crystal; symmetry; case; theory; remark; result
Nb₂ScB₆; P6/mmm; -; r2SCAN; -; electronic DOS in a window of about ±0.2 eV centered on the Fermi energy 0.210 states/eV per atom
Sc3Ga; Pm-3m; -; HSE12s; -; "electronic DOS in a window of about ±0.2 eV centered on the Fermi energy 1.324 states/eV per atom; Fermi-surface average of vF 2.853 10⁵ m/s"
MnNiSn; F-43m; (110) surface, 6.1 Å film; LDA; -; "electronic DOS in a window of about ±0.2 eV centered on the Fermi energy 0.688 states/eV per atom; maximum local spin moment 4.268 Bohr magnetons"
TaCo4Al3; I4/mmm; (100) surface, 6.1 Å film; r2SCAN+rVV10; -; "electronic DOS in a window of about ±0.2 eV centered on the Fermi energy 0.414 states/eV per atom; electron spin polarization in an energy window around EF -25.27 %; maximum local spin moment 1.112 Bohr magnetons"
NiSnBi; R-3m; (11-20) surface, 6.4 Å film; HSE06; doubtful; electronic DOS in a window of about ±0.2 eV centered on the Fermi energy 0.402 states/eV per atom
ScZrRuGa; P4mm; (110) surface, 4.6 Å film; r2SCAN; doubtful; electronic DOS in a window of about ±0.2 eV centered on the Fermi energy 0.909 states/eV per atom
AlGa₂Y₆; P6̄2m; -; HSE12s; -; electronic DOS in a window of about ±0.2 eV centered on the Fermi energy 1.111 states/eV per atom
GaAuNi₂; -; (100)-oriented film, about 9 Å thick (on the ordered crystal's own axes), with Co for the outermost Ni; r2SCAN; -; "electronic DOS in a window of about ±0.2 eV centered on the Fermi energy 0.518 states/eV per atom; electron spin polarization in an energy window around EF -15.06 %; maximum local spin moment 1.835 Bohr magnetons"